Pd substituting for Al in rhombohedral LaAlO3 [R-3c] (1 in 8) was studied in DFT (PBEsol), where its ΔE$_{sub}$ equals 8.40 eV.
Within DFT (PBEsol), an oxygen atom occupying a nitrogen lattice site in Sc$_3$SnCN [P$\bar{3}$m1] (on 1 of 6 sublattice sites) is found to have a ΔE$_{sub}$ of -2.19 eV.
Within hybrid DFT (HSE06), Zn substituting for Al (site 1 of 5) in InGa2Al5As8 [Cm] (1 in 10) (remark: doubtful: it includes the strain energy of another functional's geometry) is found to have a ΔE$_{sub}$ of 1.49 eV.
Within MACE-MPA-0 (machine-learned potential), Sc substituting for Ti in Gd2Ti2O7 [Fd-3m] (1 in 8) is found to have a ΔE$_{sub}$ of 0.04 eV.
S substituting for O (6-fold site) in Ca4O3F2 [C2/m] (1 in 9) was studied in hybrid DFT (HSE06), where its ΔE$_{sub}$ equals 2.40 eV.
A germanium atom occupying an oxygen lattice site in antifluorite Li$_2$O (on 1 of 16 sublattice sites) was studied in SevenNet-l3i5 (machine-learned potential), where its ΔE$_{sub}$ equals 9.01 eV.
Within DFT-LDA, a bismuth atom occupying a selenium lattice site in ordered Mg$_{0.25}$Hg$_{0.75}$Se [P$\bar{4}$3m] (on 1 of 16 sublattice sites) (remark: doubtful: it includes the strain energy of another functional's geometry) is found to have a ΔE$_{sub}$ of 2.10 eV.
Pb substituting for Ga in Mo3GaSe3 [P63/m] (1 in 4) was studied in hybrid DFT (HSE06) (remark: doubtful: it includes the strain energy of another functional's geometry), where its ΔE$_{sub}$ equals 0.29 eV.
Within DFT (PBEsol), an osmium atom occupying a ruthenium lattice site in SrRuGe$_3$ [I4mm] (on 1 of 5 sublattice sites) is found to have a ΔE$_{sub}$ of 0.58 eV.
An indium atom occupying a copper lattice site (site 2 of 3) in γ-CuMoO$_4$ (on 1 of 6 sublattice sites) was studied in r2SCAN+rVV10 (remark: doubtful: it includes the strain energy of another functional's geometry), where its ΔE$_{sub}$ equals -2.19 eV.
Within DFT (r2SCAN), an In dopant on a Zn site in kesterite Cu2ZnGeS4 [I-4] (1 of 4 replaced) is found to have a ΔE$_{sub}$ of 1.64 eV.
A selenium atom occupying a phosphorus lattice site (site 2 of 2) in Al$_7$P$_4$As$_3$ [C2] (on 1 of 8 sublattice sites) was studied in PBEsol+D3 (remark: doubtful: it includes the strain energy of another functional's geometry), where its ΔE$_{sub}$ equals 0.43 eV.